First-principles data

At the EAM (force field) level, CoCuAl3 in P3m1, trigonal shows a VRH shear modulus G of 15.87 GPa, a VRH Young's modulus of 44.95 GPa, an elastic modulus C11 of 113.4 GPa, an elastic modulus C12 of 97.06 GPa, an elastic modulus C13 of 64.76 GPa and an elastic modulus C33 of 127.8 GPa.

According to RPBE, rhombohedral KNbO3 in R3m (-1.5% biaxial strain in the (0001) plane) (remark: doubtful) has a harmonic mean of the directional hole effective masses of 1.813 mₑ.